Calculated properties

[ωB97M-V//r2SCAN+rVV10] BiPh3 adsorbed on α-cristobalite SiO2(101) with 4.9 single silanols per nm², adsorbed as the whole molecule, 0.61 per square nanometre (remark: the same calculation in r2SCAN+rVV10 missed its lab check): adsorption energy E_ads (negative = exothermic) = -1.18 eV
[rev-vdW-DF2//r2SCAN+rVV10] AlMeCl2 adsorbed on fluorinated monoclinic HfO2(-111), with 18.3 F per nm², adsorbed as the whole molecule, 0.76 per square nanometre (remark: not checked against measurements; counts from the monomer, though the vapour can be largely dimers; the surface is metastable, as it has a lower form; a bond of the surface opens): adsorption energy E_ads (negative = exothermic) = -1.33 eV
[RPBE-D3//r2SCAN+rVV10] ZrCl4 adsorbed on Si(111), with one Cl on each top Si atom, coverage 0.87 per nm², intact (remark: not checked against measurements): adsorption energy E_ads (negative = exothermic) = -0.31 eV
[vdW-DF2] MeNH2 adsorbed on bare W(110), adsorbed as the whole molecule, 0.88 per square nanometre (remark: the same calculation in r2SCAN+rVV10 missed its lab check): adsorption energy E_ads (negative = exothermic) = -1.07 eV
[HSE06-D3//r2SCAN+rVV10] Zn(acac)2 adsorbed on hydroxylated α-Al2O3(0001), with 15.3 bridging OH per nm², coverage 0.73 per nm², intact (remark: not checked against measurements): adsorption energy E_ads (negative = exothermic) = -2.14 eV
[RPA@PBEsol//r2SCAN+rVV10] SiCl4 adsorbed on bare Ru(0001), coverage 0.99 per nm², intact (remark: not checked against measurements; at best metastable, as a reacted form is lower in r2SCAN+rVV10): adsorption energy E_ads (negative = exothermic) = -0.37 eV
[r2SCAN+rVV10] Zr(NMe2)4 adsorbed on β-Si3N4(0001) with 6.0 F and 6.0 NH per nm², adsorbed as the whole molecule, 0.67 per square nanometre (remark: not checked against measurements; at best metastable, as a reacted form is lower in r2SCAN+rVV10): adsorption energy E_ads (negative = exothermic) = -0.77 eV